When Mo3O8Zn2 [P3m1, no. 156] is calculated with DFT-r2SCAN, the ρ is 6.29 g cm⁻³, the energy relative to the most stable decomposition products is 66 meV/atom and the atomisation energy per atom is 5.20 eV atom⁻¹. When PCl9 [Imm2] is calculated with PET-MAD, harmonic (on a structure that the potential relaxed and DFT didn't), the lowest Γ-point optical phonon frequency from a machine-learned potential (negative if imaginary) is 32 cm^-1, the maximum phonon frequency at Γ from a machine-learned interatomic potential (no NAC) is 636 cm^-1, the phonon ω_min over cell-doubling q (ML potential, < 0 if imaginary) is 11 cm^-1 and the maximum phonon frequency (machine-learning potential) is 641 cm^-1.